[DFT-r2SCAN] MgNb3O8 (space group Cm), (010) surface, top layer a half-occupied layer of MgNb3O8, then MgNb3O8, from the bulk band edges: IP = 3.8 eV
[DFT-HSE06] Hf2(CN2)N2 (space group P-3m1), Ni-for-Hf substitution: (0/-) CTL above the VBM = 0.73 eV, (0/-) CTL below the CBM = 2.81 eV, (-/2-) CTL above the VBM = 1.14 eV, (-/2-) CTL below the CBM = 2.40 eV, (2-/3-) CTL above the VBM = 3.22 eV, (2-/3-) CTL below the CBM = 0.33 eV
[DFT-r2SCAN] (La0.25Lu0.75)2O3 (space group Ia-3), random alloy: mean nearest-neighbour La–O distance = 2.40 angstrom, mean nearest-neighbour Lu–O distance = 2.25 angstrom
[DFT-r2SCAN] Y3Ru (space group Pnma), neutral Y vacancy, site 8d at 0.17 0.07 0.67, Y-rich: E_f = 2.3 eV
[r2SCAN with HSE06 band edges] GaAl7N8 (space group Cm), interstitial Al, at the defect's most favorable μ limit: E_form (E_F at midgap) = 7.46 eV
[r2SCAN+rVV10] Cu5Sn2Te7 (space group C2): V/N = 28 Å^3/atom
[DFT-HSE06] CuScHfS4 (space group Imma), F on S's site, site 8i at 0.24 0.25 0.01 (remark: further charges may be stable): (+/0) CTL above the VBM = 0.90 eV, (+/0) CTL below the CBM = 0.00 eV
[r2SCAN+rVV10 with HSE06 band edges] HgZn3Se4 (space group Pmn2_1), Li-for-Hg substitution: (0/-) CTL above the VBM = 0.06 eV, (0/-) CTL below the CBM = 1.63 eV
[r2SCAN+rVV10 with HSE06 band edges] Hg3ZnS4 (space group P-43m), La-for-Hg substitution, at the defect's most favorable μ limit: charge-state +1 formation energy (E_F at the VB maximum) = 0.36 eV, charge-state 0 formation energy (E_F at the VB maximum) = 1.40 eV
[r2SCAN with HSE06 band edges] Cu2CdSiSe4 (space group Pmn21), Si vacancy, in the growth that favours it most (remark: further charges may be stable): charge-state +2 formation energy (E_F at the VB maximum) = 2.48 eV, charge-state +1 formation energy (E_F at the VB maximum) = 2.75 eV, charge-state -3 formation energy (E_F at the VB maximum) = 5.93 eV, charge-state -4 formation energy (E_F at the VB maximum) = 8.00 eV
[r2SCAN with HSE06 band edges] BaZrO3 (space group R-3c), H interstitial defect, at the defect's most favorable μ limit: charge-state +1 formation energy (E_F at the VB maximum) = -1.40 eV, charge-state -1 formation energy (E_F at the VB maximum) = 6.41 eV
[DFT-HSE06] CaGe2O5 (space group Pbam), (201) surface, top layer O, then O and CaGe2O2, from the bulk band edges: CBM depth below vacuum = 2.9 eV